HSE06 hybrid DFT predicts that a substitutional B dopant complexed with a substitutional O dopant in diamond (C) (charge 0, spin 1/2, about Cs symmetry, nucleus: C with 4 C at 1.53 to 1.55 Å, 2.33 Å from the atom with the most spin) has a principal ¹³C hyperfine value (smallest in size) of 33.8 MHz, a principal ¹³C hyperfine value (middle in size) of 34.3 MHz, a principal ¹³C hyperfine value (largest in size) of 46.9 MHz and a core-polarization part of the isotropic ¹³C hyperfine coupling of -3.52 MHz.
HSE06 hybrid DFT gives Si-site Be complexed with O in an interstitial position in 4H-SiC (4H polytype, charge -1, spin 1/2, on the quasi-cubic site of Si, about Cs symmetry, nucleus: C with 4 Si at 1.85 to 1.90 Å, 2.82 Å from the atom with the most spin, mean of 2 alike) a principal ¹³C hyperfine value (smallest in size) of 9.01 MHz, a principal ¹³C hyperfine value (middle in size) of 9.23 MHz, a principal ¹³C hyperfine value (largest in size) of 16.5 MHz and a core-polarization part of the isotropic ¹³C hyperfine coupling of -2.06 MHz.
HSE06 hybrid DFT gives Si-site C complexed with Si-site Ge in beta-Si3N4 (P63/m) (charge +1, spin 1/2, about C1 symmetry, nucleus: C with 3 N at 1.38 to 1.40 Å, part of the defect, 2.55 Å from the atom with the most spin) a principal ¹³C hyperfine value (smallest in size) of -0.43 MHz, a principal ¹³C hyperfine value (middle in size) of -0.75 MHz, a principal ¹³C hyperfine value (largest in size) of 1.86 MHz and a core-polarization part of the isotropic ¹³C hyperfine coupling of -0.08 MHz.
HSE06 hybrid DFT predicts that Si-site C complexed with Li in an interstitial position in alpha-quartz SiO2 (P3221) (charge 0, spin 1/2, about C1 symmetry, nucleus: C with 3 O at 1.32 to 1.40 Å, part of the defect and with the most spin) has a principal ¹³C hyperfine value (smallest in size) of 399 MHz, a principal ¹³C hyperfine value (middle in size) of 399 MHz, a principal ¹³C hyperfine value (largest in size) of 615 MHz and a core-polarization part of the isotropic ¹³C hyperfine coupling of -73.8 MHz.
HSE06 hybrid DFT predicts that O-site C complexed with Zr-site Ga in monoclinic ZrO2 (P21/c) (charge 0, spin 1/2, on the O site with 3 Zr at a mean 2.09 Å, about C1 symmetry, nucleus: C with 1 O at 1.43 Å, 1 Ga at 1.92 Å and 2 Zr at 2.21 to 2.76 Å, part of the defect and with the most spin) (remark: this charge is never the stable one) has a principal ¹³C hyperfine value (smallest in size) of 29.4 MHz, a principal ¹³C hyperfine value (middle in size) of 36.5 MHz, a principal ¹³C hyperfine value (largest in size) of 233 MHz and a core-polarization part of the isotropic ¹³C hyperfine coupling of -77.3 MHz.